{"compound": "Y3Sc2InAs6", "space_group": "P3m1", "method": "r2SCAN", "D(E) averaged from about 0.4 eV below to about 0.4 eV above E_F [states/eV per atom]": 0.135, "polycrystalline shear modulus in the Voigt-Reuss-Hill approximation [GPa]": 47.47, "aggregate Young's modulus Y (VRH) [GPa]": 119.6, "elastic stiffness coefficient c11 [GPa]": 150.3, "elastic stiffness coefficient c12 [GPa]": 46.20, "elastic stiffness coefficient c13 [GPa]": 52.93}
{"compound": "ordered Ti0.75Zr0.25O2", "space_group": "P-4m2, tetragonal", "method": "TPSS", "conduction-band effective mass [m0]": 0.87}